First-principles data

At the HSE06 level, BaAg2Sn3 (P6/mmm) (remark: without LO-TO splitting) shows a highest phonon wavenumber at q = 0 (without LO–TO splitting) of 157 1/cm.
At the PET-OMat-S (machine-learned potential) level, CoRu2Ni (P4/mmm) (remark: without LO-TO splitting) shows a highest phonon wavenumber at q = 0 (without LO–TO splitting) of 233 1/cm.